Simulation summary

Crystal & Space group & Theory & Mean Bader effective charge Q$_{B}$ of Pt [e] & Mean Bader effective charge Q$_{B}$ of Rh [e] & Mean Bader effective charge Q$_{B}$ of Se [e] \\
\hline
RhPt$_{3}$Se$_{8}$ & #166 & r2SCAN+rVV10 & 0.17 & 0.33 & -0.10 \\